DFT results

We ran r2SCAN-D4//ωB97X-D3(BJ) on gaseous SnF(OH) (name: fluoro(hydroxo)tin) (remark: not checked against measurements) and found that its vertical ionization energy is 10.40 eV, its adiabatic ionization energy is 10.03 eV, its vertical electron affinity is 0.67 eV, its adiabatic electron affinity is 0.86 eV and its anion vertical detachment energy is 0.95 eV. When gaseous Ge(OMe)2 (name: dimethoxogermanium) is calculated with ωB97M-V//ωB97X-D3(BJ) (remark: not checked against measurements), the vertical ionization energy is 9.72 eV, the adiabatic ionization energy (the cation is rearranged) is 8.87 eV, the adiabatic electron affinity is 0.20 eV and the anion vertical detachment energy is 0.72 eV. We ran B2GP-PLYP-D3(BJ)//ωB97X-D3(BJ) on gaseous ReMe4 (name: tetramethylrhenium) and found that its vertical ionization energy is 6.24 eV. We ran B2GP-PLYP-D3(BJ)//ωB97X-D3(BJ) on gaseous FeOBr (name: bromooxoiron) (remark: not checked against measurements) and found that its vertical ionization energy is 10.63 eV, its vertical electron affinity is 2.40 eV, its adiabatic electron affinity is 2.48 eV and its anion vertical detachment energy is 2.56 eV. We ran PBE0-D3(BJ)//ωB97X-D3(BJ) on gaseous ICN (name: cyanogen iodide) and found that its vertical ionization energy is 10.71 eV and its adiabatic ionization energy is 10.66 eV. When gaseous TaMe3 (name: trimethyltantalum) is calculated with B2GP-PLYP-D3(BJ)//ωB97X-D3(BJ) (remark: not checked against measurements; a ground state's spin is unsure), the vertical ionization energy is 6.35 eV and the adiabatic ionization energy is 6.12 eV. We ran B2GP-PLYP-D3(BJ)//ωB97X-D3(BJ) on gaseous Ir(MeCp)(CO)2 (name: dicarbonyl(methylcyclopentadienyl)iridium) (remark: not checked against measurements) and found that its vertical ionization energy is 7.59 eV, its adiabatic ionization energy is 7.36 eV, its adiabatic electron affinity is 0.31 eV and its anion vertical detachment energy is 1.28 eV. We ran r2SCAN-D4//ωB97X-D3(BJ) on gaseous ScMe2(OH) (name: hydroxodimethylscandium) (remark: not checked against measurements) and found that its vertical ionization energy is 8.26 eV, its adiabatic ionization energy is 7.81 eV, its vertical electron affinity is 0.42 eV, its adiabatic electron affinity is 0.64 eV and its anion vertical detachment energy is 0.80 eV. We ran CCSD(T)//ωB97X-D3(BJ) on gaseous MoO(Me-amd) (name: (N,N'-dimethylacetamidinato)oxomolybdenum) (remark: not checked against measurements) and found that its vertical ionization energy is 6.64 eV, its adiabatic ionization energy is 6.31 eV and its vertical electron affinity is 0.23 eV. When gaseous Ir(EtCp)2 (name: bis(ethylcyclopentadienyl)iridium) is calculated with B2GP-PLYP-D3(BJ)//ωB97X-D3(BJ) (remark: not checked against measurements), the vertical ionization energy is 4.35 eV, the adiabatic ionization energy is 3.67 eV, the adiabatic electron affinity is 0.66 eV and the anion vertical detachment energy is 1.46 eV. We ran PBE0-D3(BJ)//ωB97X-D3(BJ) on gaseous CHBr (name: bromomethylene) (remark: a ground state's spin is unsure) and found that its vertical ionization energy is 9.41 eV and its adiabatic ionization energy is 8.83 eV. We ran ωB97M-V//ωB97X-D3(BJ) on gaseous Nb(NtBu)(OH) (name: (tert-butylimido)(hydroxo)niobium) (remark: not checked against measurements; a ground state's spin is unsure) and found that its vertical ionization energy is 6.52 eV, its adiabatic ionization energy is 6.27 eV, its vertical electron affinity is 0.75 eV, its adiabatic electron affinity is 0.87 eV and its anion vertical detachment energy is 1.13 eV. When gaseous AlH2(NMe2) (name: (dimethylamido)dihydridoaluminium) is calculated with PBE0-D3(BJ)//ωB97X-D3(BJ), the vertical ionization energy is 8.41 eV. We ran B2GP-PLYP-D3(BJ)//ωB97X-D3(BJ) on gaseous TaCl2 (name: tantalum dichloride) (remark: not checked against measurements; a ground state's spin is unsure) and found that its vertical ionization energy is 8.01 eV, its adiabatic ionization energy is 7.70 eV, its vertical electron affinity is 1.55 eV, its adiabatic electron affinity is 1.56 eV and its anion vertical detachment energy is 1.61 eV. When gaseous TaF5(CO) (name: carbonylpentafluorotantalum) is calculated with B2GP-PLYP-D3(BJ)//ωB97X-D3(BJ) (remark: not checked against measurements), the vertical ionization energy is 14.17 eV, the adiabatic ionization energy (the cation is rearranged) is 11.52 eV, the vertical electron affinity is 0.26 eV, the adiabatic electron affinity is 1.69 eV and the anion vertical detachment energy is 2.75 eV. When gaseous InMe2 (name: dimethylindium) is calculated with B2GP-PLYP-D3(BJ)//ωB97X-D3(BJ) (remark: not checked against measurements), the vertical ionization energy is 6.79 eV, the adiabatic ionization energy is 5.79 eV, the vertical electron affinity is 0.80 eV, the adiabatic electron affinity is 1.23 eV and the anion vertical detachment energy is 1.46 eV. We ran ωB97M-V//ωB97X-D3(BJ) on gaseous HfH (name: hafnium monohydride) (remark: not checked against measurements; includes a large, rough spin-orbit shift; spin-contaminated) and found that its vertical ionization energy is 6.85 eV and its adiabatic ionization energy is 6.77 eV. When gaseous SI (name: sulfur monoiodide) is calculated with r2SCAN-D4//ωB97X-D3(BJ) (remark: not checked against measurements), the vertical ionization energy is 8.90 eV, the vertical electron affinity is 2.29 eV, the adiabatic electron affinity is 2.40 eV and the anion vertical detachment energy is 2.42 eV. We ran B2GP-PLYP-D3(BJ)//ωB97X-D3(BJ) on gaseous GaMe2(PH3) (name: dimethyl(phosphine)gallium) (remark: not checked against measurements) and found that its vertical ionization energy is 6.03 eV, its adiabatic ionization energy is 5.14 eV, its vertical electron affinity is 0.26 eV, its adiabatic electron affinity is 0.75 eV and its anion vertical detachment energy is 1.21 eV. When gaseous SnCl3(OH) (name: trichloro(hydroxo)tin) is calculated with CCSD(T)//ωB97X-D3(BJ) (remark: not checked against measurements), the vertical ionization energy is 12.13 eV, the adiabatic ionization energy is 11.23 eV, the vertical electron affinity is 0.93 eV, the adiabatic electron affinity is 2.16 eV and the anion vertical detachment energy is 3.61 eV. We ran CCSD(T)//ωB97X-D3(BJ) on gaseous SnEt2 (name: diethyltin) (remark: not checked against measurements) and found that its vertical ionization energy is 7.82 eV, its adiabatic ionization energy is 7.48 eV, its vertical electron affinity is 0.75 eV, its adiabatic electron affinity is 0.86 eV and its anion vertical detachment energy is 0.89 eV. When gaseous BMe(OH) (name: hydroxo(methyl)boron) is calculated with CCSD(T)//ωB97X-D3(BJ) (remark: not checked against measurements), the vertical ionization energy is 7.70 eV, the adiabatic ionization energy is 6.22 eV, the adiabatic electron affinity is 0.24 eV and the anion vertical detachment energy is 0.46 eV. We ran CCSD(T)//ωB97X-D3(BJ) on gaseous Me2NNH2 (name: 1,1-dimethylhydrazine) and found that its vertical ionization energy is 8.88 eV and its adiabatic ionization energy is 7.31 eV. When gaseous Fe(CO)5 (name: pentacarbonyliron) is calculated with ωB97M-V//ωB97X-D3(BJ) (remark: not checked against measurements; the double hybrid and the other functionals disagree), the vertical ionization energy is 8.21 eV, the adiabatic electron affinity is 0.58 eV and the anion vertical detachment energy is 1.77 eV. We ran PBE0-D3(BJ)//ωB97X-D3(BJ) on gaseous W(NO) (name: nitrosyltungsten) (remark: not checked against measurements; a ground state's spin is unsure) and found that its vertical ionization energy is 8.16 eV, its adiabatic ionization energy is 8.08 eV, its vertical electron affinity is 1.47 eV, its adiabatic electron affinity is 1.52 eV and its anion vertical detachment energy is 1.56 eV. When gaseous MoO2Cl(OiPr) (name: chloro(isopropoxo)dioxomolybdenum) is calculated with B2GP-PLYP-D3(BJ)//ωB97X-D3(BJ) (remark: not checked against measurements; spin-contaminated), the vertical ionization energy is 11.36 eV. We ran ωB97M-V//ωB97X-D3(BJ) on gaseous SnMe3(NCO) (name: (isocyanato)trimethyltin) (remark: not checked against measurements) and found that its vertical ionization energy is 9.84 eV, its adiabatic ionization energy is 9.19 eV, its adiabatic electron affinity is 0.15 eV and its anion vertical detachment energy is 2.04 eV. We ran r2SCAN-D4//ωB97X-D3(BJ) on gaseous SiPhF3 (name: trifluoro(phenyl)silane) (remark: not checked against measurements) and found that its vertical ionization energy is 9.68 eV and its adiabatic ionization energy is 9.37 eV. We ran ωB97M-V//ωB97X-D3(BJ) on gaseous SiPhCl3 (name: trichloro(phenyl)silane) (remark: not checked against measurements) and found that its vertical ionization energy is 9.58 eV, its adiabatic ionization energy is 9.26 eV, its adiabatic electron affinity is 0.35 eV and its anion vertical detachment energy is 2.48 eV. When gaseous SnH3(SiH3) (name: trihydrido(silyl)tin) is calculated with PBE0-D3(BJ)//ωB97X-D3(BJ) (remark: not checked against measurements), the vertical ionization energy is 10.01 eV and the adiabatic ionization energy is 9.01 eV. We ran ωB97M-V//ωB97X-D3(BJ) on gaseous RhClBr2 (name: dibromochlororhodium) (remark: not checked against measurements; a ground state's spin is unsure) and found that its vertical ionization energy is 9.81 eV, its vertical electron affinity is 3.10 eV and its adiabatic electron affinity is 4.21 eV. We ran PBE0-D3(BJ)//ωB97X-D3(BJ) on gaseous NHBr2 (name: dibromoamine) and found that its vertical ionization energy is 9.68 eV.